Calculated properties

According to r²SCAN, Bi1 Cl3 S4 W2 (space group P312) has a calculated energy band gap of 1.52 eV.
According to the study of a defect (r2SCAN+rVV10, along one configuration coordinate), Ge on As's site in Al5As3SeS2 (space group Pmc21) has a room-temperature linewidth of the acceptor emission band of 0.36 eV and a defect electron-phonon coupling strength (Huang-Rhys S) of 9.6.
At the r²SCAN level, Ge3 K2 P2 S10 Sc12 (space group C2/m) shows a crystallographic density Dx of 3.25 g/cm³, an E_compound − E_competing phases of 24 meV/atom, a cohesive energy of the solid of 5.19 eV/atom and a DOS at the Fermi level of 0.11 per eV per atom.
According to r²SCAN, Mg4 Pd3 Sb4 (space group P-43m) has a calculated energy band gap of 0.00 eV.
According to HSE, Bi4 O11 Ta2 (space group P-1) has an atomic volume of 14.7 Å³ per atom.
At the HSE06+D3 level, Sn3S4 (space group P21/c) shows a formation energy from the elements of -0.40 eV/atom.
At the HSE level, CsGaPo2 (space group C2/c) shows a calculated minimum vertical gap between the valence and conduction bands of 1.28 eV and a calculated band-gap energy (incl. SOC) of 0.62 eV.
According to r²SCAN, a (102)-oriented surface of Co3 Si6 V1 (space group P-4c2) (non-spin-polarized) has a surface energy σ of 1.09 J/m².
At the r²SCAN level, Ba1 Ca4 N6 Si2 (space group C2/c) shows a total magnetic moment per atom of 0.00 Bohr magnetons per atom.
At the r2SCAN+D4 level, Zn2FeRu(P2O7)2 (space group P-1) shows a crystallographic density Dx of 4.36 g/cm³ and an E_compound − E_competing phases of 72 meV/atom.
According to GGA-PBEsol, Ba1 S3 Sb6 Sc6 Sr2 Zr6 (space group Immm) has a crystallographic density Dx of 5.75 g/cm³, an E_compound − E_competing phases of 40 meV/atom and a DOS at the Fermi level of 0.67 per eV per atom.
According to r²SCAN, In2 Mg1 N4 Sn1 (space group I-4) has an optical dielectric constant calculated with r2SCAN of 7.00.
At the r²SCAN level, Ag1 As1 S3 Sr1 (space group Pmn2_1) shows an atomic volume of 25.4 Å³ per atom.
At the r²SCAN level, Mg31 O40 Ru1 Zn8 (space group Cmmm) shows a crystallographic density Dx of 4.45 g/cm³, an E_compound − E_competing phases of 37 meV/atom and a cohesive energy of the solid of 4.93 eV/atom.
According to r²SCAN, the (101) surface of ThH2S (space group Pmmn) has a surface energy σ of 0.87 J/m².
At the optB88-vdW level, Bi16Se3 (space group R-3m) shows a formation energy from the elements of -0.09 eV/atom.